DFT results

cubic In2O3, vanadium substitutional on In
functional: the study of a defect (r²SCAN, against HSE06's band edges, with one trapped carrier's self-interaction removed)
defect formation energy (DFE) with E_F at the center of the band gap, under defect-favoring growth conditions: -1.56 eV

tetragonal Ba2HfS4 in I4/mmm, tetragonal
functional: DD-r²SCANH with spin-orbit coupling
smallest vertical gap relative to the band gap E_g, both from DD-r2SCANH: 0.07 eV